Simulation summary

compound; space group; system; theory; result
Ca2RhCu3; R-3m; -; r2SCAN, from the optical spectrum; plasma energy of the free electrons 4.07 eV
Ca2LaIr; Pnma; (010) surface; r2SCAN+rVV10; work function 2.72 eV